Simulation summary

| formula | space group | system | theory | result |
|---|---|---|---|---|
| 4H-SiC | - | complex of a fluorine interstitial defect and chlorine at the carbon position, 4H, charge state -1, S = 1/2, C(h) site, approx. C1 symmetry | HSE06 | summed spin population Σρ(C) 0.29 electrons; summed spin population Σρ(Cl) 0.02 electrons; summed spin population Σρ(F) 0.00 electrons; summed spin population Σρ(Si) 0.68 electrons |
| C | Fd-3m | substitutional vanadium, defect charge -1, spin quantum number 1, point symmetry close to -43m (Td) | PBEsol on HSE06 geometries | summed spin population Σρ(C) 0.47 electrons; summed spin population Σρ(V) 1.53 electrons |